First-principles data

rhombohedral LaMg$_{2}$Ni$_{9}$ (R-3m), elements: metals by r²SCAN → energy of the cheapest swap of two unlike atoms 0.81 eV
rhombohedral Sr$_{4}$RuO$_{6}$ (R-3c) by r²SCAN → energy of the cheapest swap of two unlike atoms 3.02 eV
NbGe (P213) by r²SCAN → energy of the cheapest swap of two unlike atoms 2.86 eV
YFe3Si2 (P6/mmm), elements: metals by r²SCAN → energy of the cheapest swap of two unlike atoms 2.05 eV
rhombohedral Mn$_{2}$InTaO$_{6}$ (R3), elements: metals by r²SCAN+U → energy of the cheapest swap of two unlike atoms 0.11 eV
orthorhombic Li$_{3}$LaAs$_{2}$ (Pmn2$_{1}$) by r²SCAN → energy of the cheapest swap of two unlike atoms 0.19 eV
tetragonal BaIrGe (P4/nmm), elements: metals by r²SCAN → energy of the cheapest swap of two unlike atoms 3.72 eV
rhombohedral Fe$_{2}$Co$_{4}$NiAl$_{3}$ (R-3m), elements: metals by r²SCAN → energy of the cheapest swap of two unlike atoms 0.14 eV
monoclinic CsAgZrSeS$_{2}$ (P2$_{1}$/m), elements: metals by r²SCAN → energy of the cheapest swap of two unlike atoms 1.55 eV
hexagonal ordered WTe$_{0.5}$S$_{1.5}$ (P6$_{3}$/mmc), elements: metals by r²SCAN+rVV10 → energy of the cheapest swap of two unlike atoms 8.80 eV
B2 MnNi (Pm-3m), elements: metals by r²SCAN → energy of the cheapest swap of two unlike atoms 1.44 eV
monoclinic Fe$_{2}$AlB$_{2}$ (P2/m), elements: metals by r²SCAN → energy of the cheapest swap of two unlike atoms 2.19 eV
orthorhombic Rh$_{3}$Al$_{4}$ (Cmmm), elements: metals by r²SCAN → energy of the cheapest swap of two unlike atoms 2.95 eV
monoclinic ordered CuGaTe$_{1.5}$S$_{0.5}$ (C2) by r²SCAN+rVV10 → energy of the cheapest swap of two unlike atoms 0.85 eV
Heusler-type trimanganese silicide by r²SCAN → energy of the cheapest swap of two unlike atoms 1.42 eV
orthorhombic KRh$_{2}$Sb$_{2}$ (Pnma) by r²SCAN+rVV10 (remark: another defect is cheaper) → energy of the cheapest swap of two unlike atoms 2.70 eV